DFT results

chalcopyrite cadmium germanium arsenide, Sb atom occupying a Ge lattice site (Sb_Ge), 1 out of 10
functional: r²SCAN
lattice constant a: 6.005 Å
lattice constant c: 11.44 Å
mean distance from the doped site to its 4 nearest neighbours: 2.663 Å
change in volume per atom: 2.044 %

Ge2MgNa4Se6 (space group C2), Li atom occupying a Na lattice site (Li_Na) (site 4 of 4), 1 out of 8
functional: r²SCAN
substitution energy: 0.13 eV

(0001)-oriented AlSiTa surface (space group P3_212), thickness t = 11.2 Å
functional: WC
work function: 4.17 eV

CaCu2O3 (space group Pmmn), La substituting for Ca, 1 in 8
functional: r²SCAN
remark: doubtful
substitution energy: -1.46 eV

Al3NiPt (space group P3m1), Fe atom occupying a Pt lattice site (Fe_Pt), 1 out of 6
functional: GGA-PBEsol
substitution energy: 1.98 eV

CaGe2O5 (space group P-1)
functional: HSE
theoretical band gap: 4.56 eV

Au3CuPd (space group Cm)
functional: GGA-PBEsol
energy of formation: -0.06 eV per atom

CoRh2Te4, (001) surface slab, approximately 12 Å thick, indexed in the ordered unit cell, with S on the outermost Te sites
functional: r²SCAN
theoretical band gap: 0.00 eV